Computed values

Fe5Ni [No. 123] by optB88-vdW (remark: not the ground state) → density of states N(E) averaged over approximately EF ± 0.2 eV 0.902 states/eV per atom, spin polarization ratio near the Fermi energy -20.44 %, maximum local spin moment 2.421 μ_B
AlPS4 [I-4] by r2SCAN meta-GGA → electron effective mass m* 0.84 mₑ
AgGaTe2 (silver gallium telluride) [No. 115] by PET-OMAD-S (machine-learned potential) (remark: without LO-TO splitting) → top zone-centre optical mode 212 cm-1
CsRb2BiF6 [No. 146] by HSEsol → average volume per atom 23.0 A^3/atom